- TbRuGa3 (Pm-3m), neutral Ru vacancy, 30-atom cell: HSE06 hybrid DFT net spin moment of the cell 36.33 μB, largest spin moment on one atom 6.064 μB
- NbLiO3 (Pm), phosphorus-on-oxygen substitution (2-fold site), 1 in 18: r2SCAN meta-GGA net spin moment of the cell 1 μB, largest spin moment on one atom 0.338 μB
- HgCuAgGeS4 (I-4), platinum-on-copper substitution, 1 in 4: HSE06 hybrid DFT (remark: doubtful) net spin moment of the cell 1 μB, largest spin moment on one atom 0.444 μB
- In5Ga3Se5S3 (P3m1), neutral S-on-Ga antisite (site 3 of 3), 48-atom cell: r2SCAN meta-GGA net spin moment of the cell 1 μB, largest spin moment on one atom 0.228 μB
- Al3MnY3Ge2 (P-62m), neutral yttrium-site vacancy, 27-atom cell: DFT (PBEsol) (remark: not the ground state; doubtful) net spin moment of the cell 6.527 μB
- Pb2ScLiO6 (R3), indium-on-lead substitution (site 1 of 2), 25% In: DFT-LDA net spin moment of the cell 1 μB, largest spin moment on one atom 0.208 μB
- NiCoMg6O8 (P4/mmm), neutral magnesium-site vacancy (site 3 of 3), 32-atom cell: EV93 net spin moment of the cell 7.999 μB, largest spin moment on one atom 1.972 μB
- FeSi-type RuSi (P213), Se substituting for Ru, 1 in 16: r2SCAN+rVV10 net spin moment of the cell 2 μB, largest spin moment on one atom 0.224 μB
- SiO2 (C2/m), As substituting for O (site 8 of 8), 1 in 24: r2SCAN+D3(BJ) net spin moment of the cell 1 μB, largest spin moment on one atom 0.412 μB
- fergusonite NbLaO4, zinc-on-niobium substitution, 1 in 4: PBEsol+SOC net spin moment of the cell 2.981 μB, largest spin moment on one atom 0.667 μB, largest orbital moment on one atom, in size 0.013 μB
- TiSrF5 (C2/c), neutral titanium-site vacancy, 28-atom cell: mBEEF net spin moment of the cell 0.003 μB, largest spin moment on one atom 0.000 μB
- 6H-ZnS, rhenium-on-zinc substitution (site 1 of 3), 1 in 18: PBEsol+SOC net spin moment of the cell 1.012 μB, largest spin moment on one atom 0.551 μB, largest orbital moment on one atom, in size 0.073 μB